amorphous As2Se3, one CH4 molecule, at one cell's bottleneck, centred 1.76 Å from the nearest atom of the undisturbed glass, closest contact H to As 2.49 Å, at the transition state | r2SCAN+rVV10 (remark: a learned potential made the glass; one of the path's saddles is unconfirmed, so the barrier may be too low; a lower path may be missing) | 13th largest harmonic wavenumber of the guest species with the host immobilized: 210 1/cm | 14th largest harmonic wavenumber of the guest species with the host immobilized: 170 1/cm
GeS2 (amorphous), one H2O molecule, static, min.-energy site, 1 cell, d(center–nearest atom) = 2.37 Å in pristine glass, min. contact d(O···Ge) = 2.00 Å | r2SCAN+rVV10 (remark: a learned potential made the glass; bonds of the glass change) | harmonic vibrational frequency of the guest's highest mode with the glass atoms frozen: 3290 1/cm | 2nd highest harmonic normal-mode frequency of the gas species with the glass network fixed: 3190 1/cm | harmonic vibrational frequency of the guest's 3rd highest mode with the glass atoms frozen: 1520 1/cm | 4th largest harmonic wavenumber of the guest species with the host immobilized: 840 1/cm | 5th largest harmonic wavenumber of the guest species with the host immobilized: 740 1/cm | 6th largest harmonic wavenumber of the guest species with the host immobilized: 430 1/cm
GeSe (amorphous), one H2 molecule, at one cell's bottleneck, in a ring of 9 Ge and 4 Se atoms, centred 1.89 Å from the nearest atom of the undisturbed glass, closest contact H to Ge 2.56 Å, at the transition state | r2SCAN+rVV10 (remark: a learned potential made the glass; a lower path may be missing) | harmonic vibrational frequency of the guest's highest mode with the glass atoms frozen: 4250 1/cm | 2nd highest harmonic normal-mode frequency of the gas species with the glass network fixed: 740 1/cm | harmonic vibrational frequency of the guest's 3rd highest mode with the glass atoms frozen: 350 1/cm | 4th largest harmonic wavenumber of the guest species with the host immobilized: 290 1/cm | 5th largest harmonic wavenumber of the guest species with the host immobilized: 120 1/cm
amorphous Ga2O3, one triplet O2 molecule, at one cell's bottleneck, in a ring of 5 Ga and 5 O atoms, centred 1.44 Å from the nearest atom of the undisturbed glass, closest contact O to Ga 2.17 Å, at the transition state | r2SCAN+rVV10 (remark: a learned potential made the glass; bonds of the glass change; the search can miss sites where the gas takes an electron or reacts; the gas is partly an ion, which semilocal DFT favours) | harmonic vibrational frequency of the guest's highest mode with the glass atoms frozen: 1300 1/cm | 2nd highest harmonic normal-mode frequency of the gas species with the glass network fixed: 340 1/cm | harmonic vibrational frequency of the guest's 3rd highest mode with the glass atoms frozen: 320 1/cm | 4th largest harmonic wavenumber of the guest species with the host immobilized: 290 1/cm | 5th largest harmonic wavenumber of the guest species with the host immobilized: 260 1/cm